Calculated properties

[r2SCAN meta-GGA] beta-Ga2O3 [C2/m], Li_{Ga} defect, charge -2, on the Ga site with 6 O at 1.94 to 2.07 Å, atom: O with 2 Ga at 1.79 to 1.87 Å and 1 Li at 2.03 Å, 2.0 Å from the defect: net Bader charge on O in the ground state = -1.31 e, shift in the QTAIM atomic charge of O from its value in the defect-free crystal = -0.01 e
[DD-PBE0 on HSE06 geometries] zinc-blende GaAs, V_{Ga} defect, charge 0, spin 3/2, about C3v symmetry, nucleus: Ga with 4 As at 2.45 to 2.47 Å, 2.46 Å from the atom with the most spin, mean of 3 alike: atomic spin population (Voronoi partitioning) = 0.024 electrons
[B2GP-PLYP-D3(BJ)//ωB97X-D3(BJ)] dissociative ionization of gaseous Rh(CO)(NO) to Rh(CO)⁺ + NO + 2e⁻ by electron impact (remark: not checked against measurements): reaction threshold energy from thermochemistry at 0 K = 10.76 eV
[rev-vdW-DF2] the reaction cyclo[CCH2CH2CHCHCHCH2CH]* → cyclo[CCH2CHCHCHCHCH2CH]* + H* on Al-terminated θ-CuAl2(001) (remark: this method missed its lab check): activation energy (Ea) relative to the adsorbed reactant state = 1.25 eV
[RPBE on rescaled r2SCAN geometries] excess fluorine atom in a-W2N, in one cell, at the most stable site, with nearby atoms W 2.14, W 2.29, N 2.39, W 2.51, W 2.61, W 2.70 Å away, without zero-point energy (remark: not checked against measurements; a cell of the glass isn't fully settled; a most stable site has a host atom moved to another place, and a lower one may have been missed; a learned potential made the glass): solution energy per atom at the most stable site relative to F2 gas = -2.31 eV
[RPBE//rev-vdW-DF2] surface step AlF* + H* → Al* + HF* on the Al/Ir-terminated IrAl(110) surface (remark: this method puts whole depositions too far uphill): surface reaction energy ΔE, each adsorbate in its own cell = 2.68 eV
[rev-vdW-DF2] Se on Sn's site in free-standing monolayer SnSe (puckered) (remark: the same atoms are lower as another defect; one charge is never the lowest in HSE06 (negative U); such values missed their lab check): transition level ε(+1/0) measured from the VBM = 0.06 eV, donor ionization energy (+1/0) = 0.95 eV, ε(+1/0) − E_vac = -4.47 eV
[r2SCAN+rVV10] cation-codoped polar orthorhombic ZrO2 containing Gd (6.25% of cation sites) and Ta (6.25% of cation sites), stress-free, single Zr28Gd2Ta2O64 special quasirandom structure, collective polarization reversal through the nonpolar tetragonal intermediate (remark: not checked against measurements; probably an upper bound): energy barrier for polarization reversal = 35.7 meV per formula unit
[r2SCAN+rVV10] Ge on Ga's site in free-standing monolayer GaSe: ground-state charge for electron chemical potential at midgap = 1 e
[r2SCAN-D4//ωB97X-D3(BJ)] the gas-phase dissociative ionization e⁻ + Zr(MeCp)Me(OMe) → ZrMe(OMe) + MeCp⁺ + 2 e⁻ (remark: not checked against measurements; a ground state's spin is unsure): reaction threshold energy from thermochemistry at 0 K = 12.23 eV
[r2SCAN+rVV10 + harmonic transition-state theory on rescaled rev-vdW-DF2 geometries and vibrations] diffusion of subsurface H toward the Cu(100) surface, H areal density 1.7 × 10¹⁴ cm⁻², depth 2.15–4.3 Å → 0–2.15 Å, lowest-energy subsurface site in each range, w/o tunneling: log10 k (k in s⁻¹) at 200 °C = 7.7, log10 k (k in s⁻¹) at 300 °C = 8.6, log10 k (k in s⁻¹) at 400 °C = 9.3
[CCSD(T)//ωB97X-D3(BJ)] reaction CF2(g) + e⁻ → CF⁻(g) + F(g) (remark: not checked against measurements): reaction threshold energy from thermochemistry at 0 K = 4.86 eV
[PBE0-D3(BJ)/SMD//B3LYP-D4 with no outer waters and a literature proton hydration energy] the aqueous equilibrium [Al(C2HO4)(H2O)4]²⁺ ⇌ [Al(C2O4)(H2O)4]⁺ + H⁺, ligand, in any protonation state: oxalate (remark: the same calculation in ωB97M-V/SMD missed its lab check; the method's mean absolute error on like measurements is 4.1 log units): acid dissociation exponent at 25 °C = -6.7
[RPBE//rev-vdW-DF2] the reaction SiHF3* → SiF3* + H* on Ni/Si-terminated NiSi(010) (axes b < a < c) (remark: not checked against measurements): surface reaction energy ΔE, each adsorbate in its own cell = -0.70 eV
[HSE06 ΔSCF on r2SCAN+rVV10 geometries] bare monoclinic HfO2(-111), surface Hf atom (bonded to 6 O, and to C of the adsorbate; 0.9 Å below the adsorbate-free surface's top heavy atom) beside intact adsorbed AlMe2Cl, coverage 0.76 per nm² (remark: its lab check passed, but had no case like this; its calibration, in a metal, may not carry over; less sure for a transition metal in a compound): hafnium 4f7/2 ionisation energy referred to the adsorbate-free surface's vacuum level after calibration against a single measured line = 21.76 eV
[r2SCAN+rVV10//rev-vdW-DF2] AlBrCl adsorbed on the Al-terminated Al3Ti(110) surface (remark: the same calculation in rev-vdW-DF2 missed its lab check): ΔEf [Al(s), HBr(g), HCl(g), H2(g) reference] = -3.64 eV